First-principles data

r2SCAN with spin–orbit coupling gives O₈PbSe₂U (space group #26) a spin splitting ΔE_VB of 13 meV, a k-linear spin-splitting coefficient of the valence band of 0.13 eV Å and a spin-splitting energy ΔE (CB) of 3 meV. r2SCAN with spin–orbit coupling predicts that strontium gallium tantalate (Sr₂GaTaO₆) (space group #87) has a spin splitting ΔE_VB of 0.00 meV, a k-linear spin-splitting coefficient of the valence band of 0.00 eV Å, a CB split-off energy of 0.36 eV, a spin-splitting energy ΔE (CB) of 0.00 meV and a SOC-induced spin-splitting parameter α (conduction band) of 0.00 eV Å. r2SCAN with spin–orbit coupling gives S₈Sr₃V₂ (space group #166) a spin splitting ΔE_VB of 0.00 meV, a k-linear spin-splitting coefficient of the valence band of 0.00 eV Å, a spin-splitting energy ΔE (CB) of 0.00 meV and a SOC-induced spin-splitting parameter α (conduction band) of 0.00 eV Å. r2SCAN with spin–orbit coupling predicts that Ba₂BiNa₂Sb (space group #187) has a spin splitting ΔE_VB of 0.00 meV, a spin-splitting energy ΔE (CB) of 0.00 meV and a SOC-induced spin-splitting parameter α (conduction band) of 0.08 eV Å. r2SCAN with spin–orbit coupling gives LaInSn2Br8 (space group P2/m) a spin splitting ΔE_VB of 0.00 meV, a k-linear spin-splitting coefficient of the valence band of 0.00 eV Å, a spin-splitting energy ΔE (CB) of 0.00 meV and a SOC-induced spin-splitting parameter α (conduction band) of 0.00 eV Å. r2SCAN with spin–orbit coupling predicts that C₁₃H₁₂ClNO (space group #4) has a spin splitting ΔE_VB of 2 meV and a spin-splitting energy ΔE (CB) of 0.00 meV. r2SCAN with spin–orbit coupling predicts that CsF₈H₂Pa (space group #147) has a spin splitting ΔE_VB of 0.00 meV, a k-linear spin-splitting coefficient of the valence band of 0.00 eV Å, a spin-splitting energy ΔE (CB) of 0.00 meV and a SOC-induced spin-splitting parameter α (conduction band) of 0.00 eV Å. r2SCAN with spin–orbit coupling predicts that C₈H₇ClO₃ (space group #4) has a spin splitting ΔE_VB of 0.00 meV and a spin-splitting energy ΔE (CB) of 0.00 meV. r2SCAN with spin–orbit coupling predicts that La₅NO₂S₄ (space group #12) has a spin splitting ΔE_VB of 0.00 meV, a k-linear spin-splitting coefficient of the valence band of 0.00 eV Å, a spin-splitting energy ΔE (CB) of 0.00 meV and a SOC-induced spin-splitting parameter α (conduction band) of 0.00 eV Å. r2SCAN with spin–orbit coupling gives Br₄CaCsRb (space group #107) a spin splitting ΔE_VB of 0.00 meV and a spin-splitting energy ΔE (CB) of 0.00 meV. r2SCAN with spin–orbit coupling gives C₁₈H₁₆B₂F₈N₄ (space group #2) a spin splitting ΔE_VB of 0.00 meV, a k-linear spin-splitting coefficient of the valence band of 0.00 eV Å, a spin-splitting energy ΔE (CB) of 0.00 meV and a SOC-induced spin-splitting parameter α (conduction band) of 0.00 eV Å. r2SCAN with spin–orbit coupling predicts that HfRb₃S₈Sc₃ (space group #166) has a spin splitting ΔE_VB of 0.00 meV, a k-linear spin-splitting coefficient of the valence band of 0.00 eV Å, a spin-splitting energy ΔE (CB) of 0.00 meV and a SOC-induced spin-splitting parameter α (conduction band) of 0.00 eV Å.